harmonic transition-state theory on r2SCAN+rVV10//rev-vdW-DF2 gives the reaction SiHN(C(CH3)(NCH3))(CH3)* → Me-amd* + SiH* on Co(0001) (Me-amd: N,N'-dimethylacetamidinate) (remark: the same calculation in rev-vdW-DF2 missed its lab check on barriers) a log10 of the forward rate coefficient in s⁻¹ at 200 °C of 10.3, a log10 of the forward rate coefficient in s⁻¹ at 300 °C of 10.8, a log10 of the forward rate coefficient in s⁻¹ at 400 °C of 11.1 and a log10 kb (s⁻¹ per site, unit coverages) at 300 °C of 9.9.

DD-RSH-CAM predicts that Re at the Nb position in ferroelectric LiNbO₃ has a nearest-neighbor Re-O distance (charge state +2) of 1.74 Å, a displacement of Re from the lattice site in charge state +2 of 0.10 Å, a nearest-neighbor Re-O distance (charge state +1) of 1.73 Å, a displacement of Re from the lattice site in charge state +1 of 0.09 Å, a nearest-neighbor Re-O distance (charge state 0) of 1.84 Å and a displacement of Re from the lattice site in charge state 0 of 0.10 Å.

r2SCAN gives an In atom (bonded to 6 O; 3.76 Å from the defect) at an O vacancy holding one H (charge -1; as H on metal; the missing O was bonded to 2 In and 1 Ga; nearest metals In at 1.8 Å, In at 1.8 Å, Ga at 2.1 Å, In at 3.1 Å and Ga at 3.2 Å) in amorphous In-Ga-Zn oxide (In:Ga:Zn = 4:2:3) (remark: not checked against measurements; a learned potential made the glass; it may ionize in a larger cell; metals trap two of the electrons, and in HSE06 such forms are almost never as stable as charge +1; without the cell's charged background, about 0.2 eV higher per unit of positive charge; with the core hole its sign may differ) an In 1s BE shift (initial state only) vs. mean In BE of the defect-free film of 0.20 eV and an In 1s BE shift (initial state only, same atom, defective minus pristine) of -0.06 eV.

optB88-vdW//rev-vdW-DF2 predicts that the surface step Al(CH₃O)(CH₃)* → Al(CH₃O)* + CH₃* on Al-terminated ZrAl₃(110) with the D0₂₃ structure (remark: the same calculation in rev-vdW-DF2 missed its lab check) has a transition-state energy relative to the adsorbed reactant of 0.95 eV.

r2SCAN predicts that a Ga atom (with a share of the trapped electrons; neighbours O at 1.88, 1.95 and 1.95 Å; nearest metal In at 3.01 Å; 1.35 Å from the defect) at an O vacancy (charge 0; the missing O was bonded to 1 In and 2 Ga; nearest metals Ga at 1.3 Å, In at 1.9 Å, Ga at 2.0 Å, Zn at 3.3 Å and Ga at 3.4 Å) in amorphous In-Ga-Zn oxide (In:Ga:Zn = 1:4:1) (remark: a learned potential made the glass) has an additional s electron count in the atom's sphere compared with its defect-free value of 0.12.

LAK on r2SCAN geometries gives a Ga atom (bonded to 5 O; 3.65 Å from the defect) at an O vacancy with one H 2.2 Å away (charge -1; as H on metal; the missing O was bonded to 1 Ga and 3 Zn; the metals nearest to the vacant site are Ga at 1.5 Å, Zn at 1.7 Å, Zn at 1.8 Å, Zn at 2.0 Å and Ga at 3.3 Å) in amorphous oxide of Ga and Zn in the atomic ratio 1:1 (remark: such values missed their lab check; a learned potential made the glass; metals trap two of the electrons) a ⁷¹Ga QCC (C_Q) of -25.7 MHz.

HSE06 gives C at the N position complexed with C at the N position in sinoite (Si₂N₂O) (ground-state structure at each charge state q) (remark: not checked against measurements) a ΔE_form at ε_vol = -1.5% (hydrostatic), q = +2, EF at VBM of 43 meV, a ΔE_form at ε_vol = +1.5% (hydrostatic), q = +2, EF at VBM of -74 meV, a ΔE_form (-2% biaxial strain, (001) plane, q = +2, EF at VBM) of -352 meV, a ΔE_form (+2% biaxial strain, (001) plane, q = +2, EF at VBM) of 68 meV, a formation energy relative to the unstrained crystal at -1% strain under [100] uniaxial stress, charge +2, Fermi energy at the valence band edge of 27 meV and a formation energy relative to the unstrained crystal at +1% strain under [100] uniaxial stress, charge +2, Fermi energy at the valence band edge of -32 meV.

r2SCAN gives a La monovacancy complexed with N at the O position in rhombohedral perovskite LaAlO₃ (charge state +2) a Bader charge on a single O atom at 1.9 Å from the defect centre of -0.86 e, a Bader charge on a single O atom at 2.3 Å from the defect centre of -0.84 e, a mean Bader charge per atom for 2 O atoms lying 2.5 Å from the defect center of -1.56 e, a Bader charge on a single O atom at 2.8 Å from the defect centre of -1.56 e, a Bader charge on a single Al atom at 2.8 Å from the defect centre of 2.48 e and a Bader charge on a single Al atom at 3.0 Å from the defect centre of 2.48 e.

rev-vdW-DF2 predicts that the reaction Ti(N(CH3)2)4* → Ti(CH3NCH2)(N(CH3)2)3* + H* on Si-terminated C54-TiSi2(111) precovered with 5.5 I per nm² (periodic surface cell of 1.82 square nanometres) (remark: this method missed its lab check on clean surfaces' barriers; the barrier may be too high, as the path starts above the reactants' lowest state; any barrier to entering the layer is left out) has a transition-state energy referenced to the vapor-phase reactant of 0.03 eV.

r2SCAN on HSE06 geometries predicts that a Na interstitial defect complexed with N at the O position in α-quartz SiO₂ (charge -1, spin 1/2, about C1 symmetry, nucleus: Si with 4 O at 1.66 to 1.76 Å, with the most spin) (remark: this charge is never the stable one) has an atomic spin population (Voronoi partitioning) of 0.451 electrons.

HSE06 gives an O monovacancy complexed with Be at the Ga position in monoclinic Ga₂O₃ (with the Ga site 4-coordinated by O (⟨d⟩ = 1.84 Å) and the O site 3-coordinated by Ga (⟨d⟩ = 1.91 Å), net spin moment 1 μ_B at q = 0, 0 μ_B at q = -1, q = -1 metastable) (remark: one charge is never the lowest (negative U); the host also self-traps holes; such barriers missed their lab check, and real ones can be far lower) a hole capture barrier Eb (classical, CCD, initial charge state q = -1) of 0.74 eV.

r2SCAN predicts that an In atom (bonded to 4 O; to 5 O without the defect; 2.69 Å from the defect) at an O vacancy holding two H (charge +2; as one H on metal and a hydroxyl; the missing O was bonded to 3 In and 1 Ga; nearest metals In at 2.0 Å, In at 2.2 Å, Ga at 2.4 Å, In at 2.8 Å and In at 3.8 Å) in amorphous In-Ga oxide (In:Ga = 1:1) (remark: not checked against measurements; a learned potential made the glass; without the cell's charged background, about 0.2 eV higher per unit of positive charge; with the core hole its sign may differ) has an In 1s BE shift (initial state only) vs. mean In BE of the defect-free film of 0.51 eV and an In 1s BE shift (initial state only, same atom, defective minus pristine) of 0.33 eV.

r2SCAN on HSE06 geometries gives C on O's site next to Hf on Zr's site in monoclinic ZrO2 [P21/c] (charge +3, spin 1/2, on the O site with 3 Zr at a mean 2.09 Å, about C1 symmetry, nucleus: O with 3 Zr at 2.14 to 2.20 Å and 1 Hf at 2.30 Å, 2.54 Å from the atom with the most spin) a ¹⁷O nuclear quadrupole coupling e²Qq/h of -1.02 MHz and an atomic spin population (Voronoi partitioning) of 0.024 electrons.

r2SCAN predicts that an O atom (bonded to 2 In and 2 Zn; to 2 In and 1 Zn without the defect; 3.05 Å from the defect) at an O vacancy holding one H (charge -1; as H on metal; the missing O was bonded to 3 In and 1 Zn; nearest metals In at 1.9 Å, In at 2.1 Å, In at 2.6 Å, Zn at 2.7 Å and In at 2.9 Å) in amorphous In-Zn oxide (In:Zn = 2:1) (remark: such values missed their lab check; a learned potential made the glass; it may ionize in a larger cell; metals trap two of the electrons, and in HSE06 such forms are almost never as stable as charge +1) has an oxygen-17 quadrupolar coupling C_Q of 3.82 MHz and an asymmetry parameter of the nuclear quadrupole interaction of 0.53.

r2SCAN on HSE06 geometries gives an O monovacancy complexed with Ti at the Mg position in MgO [Fm3̄m] (charge -1, spin 3/2, about C4v symmetry, nucleus: O with 6 Mg at 2.06 to 2.15 Å, 3.57 Å from the atom with the most spin, mean of 4 alike) (remark: in a test radical the isotropic part was over 25% off the all-electron value) an isotropic hyperfine parameter a for ¹⁷O of -8.78 MHz and an electron–nuclear dipolar coupling constant T for ¹⁷O (A∥ = A_iso + 2T) of -1.12 MHz.

RPBE on rescaled r2SCAN geometries predicts that an isolated [21̄1̄0] wire in vacuum, 0.47 nm in diameter, of Cu₂Al₃ [P3̄m1] (5 atoms per unit cell, composition Al₃Cu₂) (remark: not checked against measurements; run without spin, though it may be magnetic) has an energy per atom relative to the bulk crystal at 0 K of 1.020 eV atom⁻¹ and an effective surface energy γ_eff at 0 K (excess energy per nominal area) of 1.29 J m⁻².